With DFT-HSE06, we obtain for Co(Hf) in zircon-type HfSiO4 (charge 0, spin 5/2, about Cs symmetry, nucleus: O with 1 Si at 1.64 Å, 1 Co at 2.12 Å and 1 Hf at 2.22 Å, 2.12 Å from the atom with the most spin) an isotropic hyperfine parameter a for ¹⁷O of -14.1 MHz, a uniaxial hyperfine constant b of the oxygen-17 nucleus (A∥ = a + 2b) of -1.82 MHz, a quadrupolar coupling constant χ of oxygen-17 of 3.91 MHz, an asymmetry parameter η of 0.76, a Voronoi atomic spin population ρ of 0.086 electrons and a s contribution to the site's PAW-sphere spin magnetisation of 0.009 electrons. With r2SCAN ΔSCF on r2SCAN+rVV10 geometries, we obtain for a C atom (bonded to 2 H, O and C; one of 3 alike) of intact adsorbed (3-aminopropyl)triethoxysilane on hydroxylated m-ZrO2(-111) at a bridging OH coverage of 4.5 nm⁻² (coverage 0.75 per nm²) (remark: its lab check passed, but had no case like this; a bond of the surface opens) a C 1s binding energy (referenced to the vacuum level of the adsorbate-free surface, calibrated to one measured line) of 291.67 eV.